First-principles data

## Ba1 Bi1 Li1 [No. 129], (100) surface, thickness t = 14.9 Å
HISS results
ionisation energy: 3.07 eV

## ordered In<sub>0.5</sub>Ga<sub>0.5</sub>Sb [No. 31], (110) surface, thickness t = 8.7 Å
HSE06 results
ionisation energy: 4.94 eV